Compound & Space group & Case & Method & Remark & Result \\
\hline
gas-phase reaction AlHMe2 + H2O → AlMe2(OH) + H2 & - & - & transition-state theory on r2SCAN-D4//PBE0-D3(BJ) & not checked against measurements; the reactants first form a complex; the barrier from the reactants' complex may be much higher; at the collision or kT/h limit & log10 of the rate per molecule in s⁻¹ at a co-reactant partial pressure of 100 Pa and 200 °C 7.0 \\
an isolated pair of neutral C and Mg atoms & - & lowest electronic state found, relative to the separate atoms & scalar-relativistic MP2 & not checked against measurements & interatomic potential energy U(r) at r = 0.7 Å 76.83 eV; interatomic potential energy U(r) at r = 0.8 Å 49.71 eV; interatomic potential energy U(r) at r = 0.9 Å 33.86 eV; interatomic potential energy U(r) at r = 1 Å 23.79 eV; interatomic potential energy U(r) at r = 1.1 Å 16.84 eV; interatomic potential energy U(r) at r = 1.2 Å 11.82 eV \\
Mo₃Pt₂N & P4₁32, #213 & cell and coordinates from the r²SCAN meta-GGA & PBEsol & - & ballistic conductance per unit area across the (001) plane 0.120 ×10¹⁵ S/m²; ballistic conductance per unit area across the (110) plane 0.116 ×10¹⁵ S/m²; ballistic conductance per unit area across the (111) plane 0.119 ×10¹⁵ S/m² \\
Si(100)-(2×1), with one H on each dimer atom, carrying the product of Mo(CO)6 → Mo(CO)5* + CO & - & H2 adsorbed, slab cell with a surface area of 1.18 nm² & r2SCAN+rVV10 & not checked against measurements & molecular E_ads, negative for exothermic adsorption -0.06 eV \\
amorphous HfO₂ with 6.7 OH/nm² & - & trichloro(cyclopentadienyl)hafnium adsorbed, 1.19 nm² slab cell, gas phase at 10 Pa & transition-state theory on r2SCAN+rVV10 & not checked against measurements; one patch of a glass that a learned potential made & log10(equilibrium coverage) of the molecularly adsorbed species at 250 °C, as a fraction of sites and with reactions neglected 0.0 \\
the reaction CCHCHCHCCHC* + O* → CCHCCHCHCC* + OH* on Ru(10-11) & - & - & harmonic transition-state theory on RPBE//rev-vdW-DF2 & - & 200 °C forward rate constant per site at unit coverages, log10(k/s⁻¹) -5.1; 300 °C forward rate constant per site at unit coverages, log10(k/s⁻¹) -1.9; 400 °C forward rate constant per site at unit coverages, log10(k/s⁻¹) 0.3; log10 of the reverse rate constant in s⁻¹ at 300 °C, per site at unit coverages 3.9 \\
alpha-quartz SiO2 & P3221 & Fe on Si's site, charge -2, spin 2, about C2 symmetry, nucleus: Si with 4 O at 1.56 to 1.65 Å, 3.11 Å from the atom with the most spin, mean of 2 alike & DD-PBE0 on HSE06 geometries & the isotropic part lacks core polarization & ²⁹Si isotropic hyperfine coupling constant -3.46 MHz; anisotropic ²⁹Si hyperfine constant b (A∥ = a + 2b) -0.52 MHz \\
AlMe2(OiPr) adsorbed on a free monolayer of h-BN & - & coverage 0.74 per nm², intact & HSE06-D3//r2SCAN+rVV10 & not checked against measurements; counts from the monomer, though the vapour can be largely dimers & binding energy to the surface (negative if bound) -0.69 eV \\
dissociation of adsorbed CHNH₂ into CHNH* and H* on Al-terminated θ-CuAl₂(001) & - & - & harmonic transition-state theory on rev-vdW-DF2 & this method missed its lab check on barriers & decadic logarithm of the forward rate coefficient in s⁻¹ at 200 °C 1.0; decadic logarithm of the forward rate coefficient in s⁻¹ at 300 °C 3.2; decadic logarithm of the forward rate coefficient in s⁻¹ at 400 °C 4.7; log10 of the reverse rate constant in s⁻¹ at 300 °C, per site at unit coverages 4.5 \\
InP (F-43m) at a substitutional C doping level of 7.3×10²⁰ cm⁻³ (P-site dopant fraction x = 3.7%) & - & periodically repeated neutral impurity, at the pure host's r2SCAN+rVV10 lattice constants, SOC not included & r2SCAN & not checked against measurements & hole–dopant scattering potential (rms matrix element × cell volume) for states 0.62 Å⁻¹ apart and 0.28 eV from the band edge 6 eV Å³ \\
O-deficient site (V_O) with 2 H added, close to the a-Al₂O₃/a-InGa₃Zn₂O₈ interface & - & 0.7 Å into the a-Al₂O₃ from interface 1 & HISS & one site in one model; a lower structure may be missing; the passivant doesn't stay bonded at the defect; includes a wider rearrangement of the stack; an unsure charge correction; not checked against measurements & E_bind(2 H) referenced to free atoms, positive for binding, at E_F = E_V of a-InGa₃Zn₂O₈ 12.63 eV; energy released on binding 2 free H atoms, for E_F at mid-gap of amorphous InGa₃Zn₂O₈ 8.82 eV; −ΔE for the capture of 2 free H atoms, E_F at the CBM of a-InGa₃Zn₂O₈ 5.01 eV \\
moly disilicide (MoSi₂) & I4/mmm, #139 & C11b, uniaxial strain ⊥ (110), transverse lattice vectors fixed & r2SCAN & - & deformation energy ΔE at 1.2% strain in tension 2.7 meV atom⁻¹; deformation energy ΔE at 3% strain in tension 16.3 meV atom⁻¹; deformation energy ΔE at 6% strain in tension 60.3 meV atom⁻¹; deformation energy ΔE at 9% strain in tension 125.3 meV atom⁻¹ \\
formation of trigonal bipyramidal [MoO₂Cl(OH)(H₂O)] (singlet) from distorted octahedral [MoO₂Cl(OH)(H₂O)₂] (singlet) in water & - & equation balanced using liquid H2O & ωB97M-V/SMD//B3LYP-D4 with no outer waters & not checked against measurements & standard ΔG at 25 °C 10.3 kJ mol⁻¹ \\
amorphous InGaZnO₄ (a-InGaZnO₄) & - & O atom (bonded to 2 Ga and 2 Zn; 2.44 Å from the defect) at interstitial H (charge +1; as a hydroxyl; nearest metals Zn at 2.3 Å, Zn at 2.3 Å, Zn at 2.5 Å, In at 2.6 Å and Ga at 2.9 Å) & LAK on r2SCAN geometries & such values missed their lab check; a learned potential made the glass & C_Q(¹⁷O) 4.00 MHz \\
in-layer H interstitial defect in free-standing ML 1T-PtSe₂ & - & - & rev-vdW-DF2 & not checked against measurements & E_f(q = 0), H₂ gas reference 0.93 eV \\
aqueous-phase Si-N cleavage by HF + HCl in Si(OH)₃-NHSiH₃ (SiN cluster model) & - & with 3 extra water molecules treated explicitly, 1 mol L⁻¹ preassembled etchant, via an associative pathway & PBE0-D3(BJ)/SMD//B3LYP-D4 & this method missed its lab check; the change with temperature is unreliable; ωB97M-V's Si-N barriers are far below those from measured etch rates & log10 of the Eyring rate constant per bond (s⁻¹) at 80 °C and 1 M preassociated etchant 7.4 \\